First-principles data

According to r²SCAN ΔSCF on r²SCAN+rVV10 geometries, a C atom (in C2H5Zn; bonded to 2 H, C and Zn) of the adsorbed product of the step N-H* + ZnEt2 → N-ZnEt* + C2H6 on (10-10) surface of AlN with one NH$_2$ group bound to each outermost aluminum atom and one hydrogen atom to each outermost nitrogen atom (adsorbed at a surface density of 1.08 × 10¹⁴ per cm²) (remark: not checked against measurements; the product may have lower forms) has a carbon 1s core-level binding energy shift relative to C with 2 H, C and Zn neighbours in gaseous diethylzinc of -1.43 eV, an initial-state C 1s core-level binding-energy shift relative to C bonded to 2 H, C and Zn in ZnEt2(g) of -0.26 eV and a final-state (screening) part of the C 1s shift (relative to C bonded to 2 H, C and Zn in gaseous ZnEt2) of -1.17 eV.

At the GGA-PBEsol level, the step along [-12-10] (that of faces tilted towards (0001)) on the (10-11) surface of Co (P63/mmc) (unreconstructed, terrace ending in a close pair of planes, one layer high, from the vicinal (10-12) surface with terraces 5.5 Å wide, second lowest-energy edge termination in PBEsol, whose least coordinated atom is Co with 7 neighbours) shows an E$_{step}$(unrelaxed) − E$_{step}$(relaxed) per step period of 61 meV, a number of extra broken bonds per step period relative to the terraces (2.92 Å cutoff) of 1.44, a period along the step edge of 2.45 angstrom and a step height of 1.87 angstrom.

At the RPBE//r²SCAN+rVV10 level, the removal of one surface atom as SrCl2(g) on restructured, hydroxylated tetragonal-phase SrTiO$_3$(001) slab, SrO-terminated, with OH bridging pairs of Sr and lattice OH, 1.7 OH per square nanometre swapped for Cl (surface area of 1.21 nm² per cell) (remark: not checked against measurements; an upper bound) shows a removal energy at the easiest site found, with any ligands taken from the surface of 3.07 eV.

At the GGA-PBEsol level, the band of the C-H stretch of CH3 bonded to Ru and Si (the highest in wavenumber of 3 such; 2 modes per cell) at the reacting site before the step Cl* + SiMe3* → SiMe3Cl (earlier: SiMe3Cl dissociates at its bond to Cl) on clean (0001) surface of ruthenium (in-plane cell area of 1.0 nm²) (remark: not checked against measurements) shows an integrated IR absorption intensity per cell, polarised along the surface normal of 2.4 km/mol.

At the transition-state theory with Eckart tunneling on r²SCAN-D4//ωB97X-D3(BJ) level, the protolytic elimination of CH$_3$CHCH$_2$ from Rh(CH$_2$CHCH$_2$)(CO)$_2$ + PH$_3$ to form Rh(PH$_2$)(CO)$_2$ in the gas phase (remark: the same calculation in ωB97M-V missed its lab check on rates) shows a log10(k$_∞$/cm³ molecule⁻¹ s⁻¹) at 100 °C of -24.0, a log10(k$_∞$/cm³ molecule⁻¹ s⁻¹) at 200 °C of -21.8, a log10(k$_∞$/cm³ molecule⁻¹ s⁻¹) at 300 °C of -20.3 and a log10(k$_∞$/cm³ molecule⁻¹ s⁻¹) at 400 °C of -19.3.

At the HSE06 on r²SCAN+rVV10 geometries level, wurtzite GaN alloyed with Be and Si at 12.5% and 12.5% of the cation sites, respectively (zero external stress, single Ga$_{36}$Be$_6$Si$_6$N$_{48}$ SQS cell, lowest-lying free (unconstrained) switching path found, 48-f.u. cell) (remark: not checked against measurements) shows a ΔE$_{sw}$ (switching barrier) of 88.0 meV per formula unit.

At the transition-state theory on RPBE with r²SCAN+rVV10's prefactor level, a single Au adatom at a B step (with a triangular microfacet) of Re(0001) (remark: the same calculation in r2SCAN+rVV10 missed its lab check on barriers) shows a per-path rate constant for hopping along the foot of the step at 25 °C of 68000 s⁻¹, a per-path rate constant for hopping along the foot of the step at 100 °C of 1.9e+06 s⁻¹, a per-path rate constant for hopping along the foot of the step at 250 °C of 8.5e+07 s⁻¹ and a per-path rate constant for hopping along the foot of the step at 400 °C of 7e+08 s⁻¹.

At the PBE0-D3(BJ) on r²SCAN+rVV10 geometries level, one triplet O2 molecule in amorphous Nb2O5 (at one cell's bottleneck, in a ring of 6 Nb and 6 O atoms, centred 2.33 Å from the nearest atom of the undisturbed glass, closest contact O to O 2.57 Å) (remark: not checked against measurements; a learned potential made the glass; bonds of the glass change; the search can miss sites where the gas takes an electron or reacts) shows a permeation barrier (highest point on the lowest-barrier path through the glass, relative to the free gas) of 0.61 eV and an activation energy for diffusion, from the most stable site to the top of the easiest path through the glass of 0.86 eV.

At the r²SCAN level, substitutional phosphorus on the oxygen site in zinc oxide (net spin moment: 0 μB for charge +1, 1 μB for charge 0) (remark: one charge is never the lowest (negative U); the spin is unsure; a lower electronic state was found; from an extrapolated curve; such values missed their lab check) shows a relaxation energy in charge state 0, from the equilibrium geometry of charge state +1 of 2.61 eV.

At the r²SCAN level, N on O's site with added H near the interface of amorphous Al2O3 on amorphous In3GaZn2O8 (0.1 Å into the amorphous In3GaZn2O8 from interface 1) (remark: one site in one model; includes a wider rearrangement of the stack; an unsure charge correction; its depth differs with its charge; the passivant doesn't stay bonded at the defect; not checked against measurements) shows a hydrogen binding energy with respect to interstitial H 5.3 Å into amorphous In$_3$GaZn$_2$O$_8$ (positive = bound), Fermi level in the middle of the amorphous In$_3$GaZn$_2$O$_8$ band gap of -0.81 eV.

According to r²SCAN+rVV10, a Hf atom (bonded to 4 N, and to 2 Pd of the surface) of intact adsorbed Hf(NMe2)4 on clean (111) surface of palladium (adsorbed at a surface density of 0.95 × 10¹⁴ per cm²) has a minimum Hf–N bond length of 2.04 angstrom, a maximum Hf–N bond length of 2.32 angstrom, a closest Hf–Pd contact distance to the surface of 2.74 angstrom, a maximum Hf–Pd bond distance to the substrate of 2.75 angstrom and a height above the topmost non-hydrogen atom of the adsorbate-free surface of 2.4 angstrom.

According to r²SCAN+rVV10, wurtzite AlN(0001) sandwiched between short-circuited Ru(0001) electrodes (t = 16 cation planes, hcp Ru with in-plane lattice set to the film's, abrupt interfaces, single polarization domain) (remark: this method missed its lab check; sensitive to the k-mesh; includes any change in the interface's bonding) has a ΔΦ$_B$ for electrons (P away from electrode − P toward electrode) of -0.12 eV and an effective charge-screening length l$_{eff}$ of -0.004 angstrom.

According to ωB97M-V/SMD//B3LYP-D4, the aqueous cleavage of the Si-O bond of Si(OSiH3)(OH)2-OH (a cluster model of SiO2) by H2PO4⁻ (3 further explicit waters, etchant at 1 mol/L, associative path) (remark: this method missed its lab check) has a free energy of the product complex with respect to the isolated reactants at 25 °C of -0.8 kJ mol⁻¹.

According to r²SCAN, interstitial H paired with Ru substituting for Mo in molybdenum (Im-3m) (108-site supercell, pair separation 2.85 Å, 2 common host neighbors, H coordinated by 4 Mo) (remark: not checked against measurements) has an E$_{bind}$ (> 0 attractive, < 0 repulsive) of 0.004 eV.

At the HSE06-D3(BJ)//r²SCAN+rVV10 level, the etch step CH2F2(g) → CH2F (on 1 O) + F (on 2 Ga), with the surface's O-Ga formed (CH2F2 breaking its C-F bond) on bare β-Ga2O3(010) (1.37 nm² cell) (remark: not checked against measurements; the surface is metastable, as it has a lower form) shows an activation energy from the adsorbed state of 1.32 eV, an E(TS) − E(separated reactants) of 0.66 eV and an energy barrier for the reverse reaction of 2.95 eV.

At the r²SCAN with half a core hole level, an O atom (of a hydroxyl; neighbours Ga at 1.98 Å (which has 4 O), Zn at 2.25 Å (5 O), In at 2.29 Å (6 O); H at 0.975 Å; 0.97 Å from the defect) at interstitial H (charge +1; as a hydroxyl; nearest metals Ga at 2.4 Å, Zn at 2.6 Å, Zn at 2.7 Å, In at 2.7 Å and Ga at 3.0 Å) in amorphous In-Ga-Zn-O (In:Ga:Zn = 2:1:3) (broadening width 1 eV, energies corrected to reproduce the experimental peak in ZnO) (remark: such values missed their lab check; a learned potential made the glass) shows an oxygen K-edge photoabsorption onset (defined by σ reaching 0.25 Mb) of 534.21 eV, a normalized first moment of the O K-edge XAS spectrum over 528–548 eV of 539.92 eV, an O K-edge XAS peak position (1st of 2 peaks) of 536.7 eV and an O K-edge absorption peak energy (2nd of 2 peaks) of 539.0 eV.

According to rev-vdW-DF2, the band of the bend of CH bonded to two C and Hf (mixed with the C-C stretch of CH bonded to two C and Hf; the 4th highest in wavenumber of 6 such; 4 modes per cell) at the reacting site after the step O-H* + HfCp2Me2 → O-Hf(C5H5)2Me* + CH4 on low-cristobalite SiO$_2$(101) (single-silanol coverage: 4.9 nm⁻²) (in-plane cell area of 1.6 nm²) (remark: such values missed their lab check in r2SCAN+rVV10; the product may have lower forms) has an intensity-weighted centroid of the harmonic frequencies of 1005 cm⁻¹.

According to r²SCAN, an O atom (bonded to 2 Ga and 1 Zn; 3.08 Å from the defect) at an O vacancy with one H 2.5 Å away (charge -1; as H on metal; the missing O was bonded to 2 In and 2 Zn; the metals nearest to the vacant site are In at 1.7 Å, Zn at 1.8 Å, In at 2.1 Å, Zn at 2.3 Å and Ga at 3.4 Å) in InGaZnO$_4$ (amorphous, low density, 5.24 g/cm³) (remark: not checked against measurements; a learned potential made the glass; it may ionize in a larger cell; metals trap two of the electrons, and in HSE06 such forms are almost never as stable as charge +1; without the cell's charged background, about 0.2 eV higher per unit of positive charge; with the core hole its sign may differ) has an initial-state O 1s core-level binding energy shift relative to the O average in the defect-free film of -0.03 eV and an initial-state ΔBE(O 1s) vs. the same atom without the defect of -0.05 eV.

At the HSE level, substitutional yttrium on the hafnium site paired with substitutional nitrogen on the oxygen site in HZO (Pc) (atomically ordered alloy, global-minimum geometry for each charge state q) (remark: not checked against measurements) shows a defect relaxation volume in charge state +2 at E$_F$ = E$_{VBM}$ of 12.0 Å^3, a trace of the relaxation volume tensor for q = +2, E$_F$ at the CBM of 15.5 Å^3, a formation energy shift per percent of tensile biaxial (001) strain, q = +2, at E$_F$ = E$_V$ of -259 meV/% and a strain coefficient of the formation energy for uniaxial stress along [100], tension positive, charge state q = +2, E$_F$ = VBM of -59 meV/%.

At the HSE06 on r²SCAN geometries level, an O atom (bonded to 2 In and 1 Ga; 3.37 Å from the defect) at an O vacancy (charge 0; the missing O was bonded to 1 In, 2 Ga and 1 Zn; nearest metals In at 1.6 Å, Ga at 1.6 Å, Ga at 2.7 Å, Zn at 3.1 Å and Ga at 3.2 Å) in amorphous In-Ga-Zn-O (In:Ga:Zn = 3:2:1) (remark: such values missed their lab check; a learned potential made the glass; the structure isn't a minimum in HSE06) shows a ¹⁷O QCC (C_Q) of 4.16 MHz.

At the optB86b-vdW on r²SCAN geometries level, dissolved Ga in NbC (Fm-3m) (rich limits set by the pure elements or spontaneous vacancies, ignoring other compounds) (remark: not checked against measurements; this route is in doubt) shows an equilibrium activation energy for diffusion by the interstitial mechanism, relative to its most stable site (Nb-rich limit) of 7.34 eV and an equilibrium activation energy for diffusion by the interstitial mechanism, relative to its most stable site (C-rich limit) of 7.46 eV.

At the GGA-PBEsol level, the polar Pca2₁ phase of ZrO$_2$ with 3.12 cat.% Be and compensating vacancies on 1.56% of O sites (+2% biaxially strained (001) film, disorder represented by a single Zr$_{31}$BeO$_{63}$ SQS, concerted polarization flip via Pbcm as the oxygens pass between cations from one side of their plane to the other) (remark: not checked against measurements) shows a ΔE$_{sw}$ (switching barrier) of 143.3 meV per formula unit, an E$_{reversed}$ − E$_{initial}$ (dopants fixed in place) of 14.5 meV per formula unit and a half the switched polarization along c of 73.7 μC cm⁻².

At the ωB97M-V//ωB97X-D3(BJ) level, the gas-phase ion-pair formation e⁻ + TiH(vinyl)3 → TiH(vinyl)2⁺ + C2H3⁻ + e⁻ (remark: not checked against measurements) shows a reaction threshold energy from thermochemistry at 0 K of 8.84 eV.

At the HSE level, lithium at an interstitial site paired with substitutional cadmium on the gallium site in gallium nitride (charge +1, spin 1/2, about Cs symmetry, nucleus: Ga with 4 N at 1.94 to 1.95 Å, 3.49 Å from the atom with the most spin) shows a nuclear quadrupole coupling constant (NQCC) of gallium-69 of -2.23 MHz, an electric field gradient asymmetry parameter of 0.81, a Voronoi atomic spin population ρ of -0.003 electrons, a PAW-sphere s spin population of the atom of -0.001 electrons, a PAW-sphere p spin population of the atom of -0.002 electrons and a d-projected spin magnetization within the atom's PAW sphere of 0.001 electrons.